First-principles data

ScAl7N8 in Cm, niobium on the scandium site, alloy with ordered site occupancies
functional: hybrid DFT (HSE06)
d_min(Nb–N), q = +2: 1.92 angstrom
displacement of Nb from the lattice site in charge state +2: 0.01 angstrom
d_min(Nb–N), q = 0: 2.03 angstrom
displacement of Nb from the lattice site in charge state 0: 0.22 angstrom
d_min(Nb–N), q = -1: 2.06 angstrom
displacement of Nb from the lattice site in charge state -1: 0.22 angstrom